Computed values

Compound & Space group & Theory & Result \\
\hline
orthorhombic Rb5H4Cl & Immm & r²SCAN+rVV10 & Rb 4p electron count per atom (filled states) 6.0; Rb 4p-band center vs. VBM (occupied states) -10.49 eV; H 1s electron count per atom (filled states) 1.6; H 1s-band center vs. VBM (occupied states) -0.41 eV; Cl 3p electron count per atom (filled states) 5.8; Cl 3p-band center vs. VBM (occupied states) -2.82 eV \\
C9H12N2O3 & P-1 & r²SCAN+rVV10 & N 2p electron count per atom (filled states) 3.3; N 2p-band center vs. VBM (occupied states) -5.33 eV \\
monoclinic BaAu2BiSb & P2_1/m & r²SCAN+rVV10 & Ba 5p electron count per atom (filled states) 6.0; DOS-weighted average of E − EF over occupied Ba 5p states -14.06 eV; Au 5d electron count per atom (filled states) 9.7; DOS-weighted average of E − EF over occupied Au 5d states -4.88 eV; Bi 6s electron count per atom (filled states) 1.9; DOS-weighted average of E − EF over occupied Bi 6s states -11.20 eV \\
orthorhombic Sc3Au2Zn9 & Immm & r2SCAN & Sc 3d electron count per atom (filled states) 2.2; DOS-weighted average of E − EF over occupied Sc 3d states -1.66 eV; Au 5d electron count per atom (filled states) 9.7; DOS-weighted average of E − EF over occupied Au 5d states -5.26 eV; Zn 3d electron count per atom (filled states) 10; DOS-weighted average of E − EF over occupied Zn 3d states -7.47 eV \\
tetragonal CaPtGe2Si & I4mm & r2SCAN & Si 3p electron count per atom (filled states) 3.0; DOS-weighted average of E − EF over occupied Si 3p states -3.87 eV \\
orthorhombic CaRhPtAl5 & Imm2 & r2SCAN & Rh 4d electron count per atom (filled states) 8.6; DOS-weighted average of E − EF over occupied Rh 4d states -3.03 eV; Pt 5d electron count per atom (filled states) 9.1; DOS-weighted average of E − EF over occupied Pt 5d states -4.38 eV; Al 3p electron count per atom (filled states) 2.2; DOS-weighted average of E − EF over occupied Al 3p states -3.52 eV \\
tetragonal Sc2Fe5AlB2 & P4/mbm & r2SCAN & B 2p electron count per atom (filled states) 2.8; DOS-weighted average of E − EF over occupied B 2p states -3.92 eV \\
orthorhombic YTi2Pt2In3 & Amm2 & r2SCAN & In 5s electron count per atom (filled states) 1.1; DOS-weighted average of E − EF over occupied In 5s states -6.12 eV; In 5p electron count per atom (filled states) 2.3; DOS-weighted average of E − EF over occupied In 5p states -3.11 eV \\
tetragonal Ce2PaO4Se & P4/mmm & r²SCAN+U & Ce 5d electron count per atom (filled states) 1.3; DOS-weighted average of E − EF over occupied Ce 5d states -5.59 eV; Ce 4f electron count per atom (filled states) 1.2; DOS-weighted average of E − EF over occupied Ce 4f states -1.63 eV; Pa 6d electron count per atom (filled states) 1.4; DOS-weighted average of E − EF over occupied Pa 6d states -6.62 eV \\
spinel Y2CdSe4 & Fd-3m & r²SCAN+rVV10 & Y 4d electron count per atom (filled states) 1.7; Cd 4d electron count per atom (filled states) 10; Cd 4d-band center vs. VBM (occupied states) -7.95 eV; Se 4p electron count per atom (filled states) 4.9; Se 4p-band center vs. VBM (occupied states) -1.77 eV \\
hexagonal TaRhGe & P-6m2 & r2SCAN & Ta 5d electron count per atom (filled states) 4.0; DOS-weighted average of E − EF over occupied Ta 5d states -2.99 eV; Rh 4d electron count per atom (filled states) 8.3; DOS-weighted average of E − EF over occupied Rh 4d states -3.48 eV; Ge 4s electron count per atom (filled states) 1.3; DOS-weighted average of E − EF over occupied Ge 4s states -9.81 eV \\
Ti6PdSn2 & P-62m & r2SCAN & Sn 5p electron count per atom (filled states) 3.2; DOS-weighted average of E − EF over occupied Sn 5p states -3.08 eV \\